Simulation summary

compound & system & functional & remark & F binding energy relative to interstitial F 6.3 Å into a-InGaZnO$_{4}$, positive if bound, E$_{F}$ at midgap of a-InGaZnO$_{4}$ [eV] \\
\hline
Al_Ga with added F near the a-Al$_{2}$O$_{3}$/a-InGaZnO$_{4}$ interface & 2.2 Å deep in a-InGaZnO$_{4}$, measured from interface 1 & HSE06 & one site in one model; includes a wider rearrangement of the stack; an unsure charge correction; not checked against measurements & 0.01 \\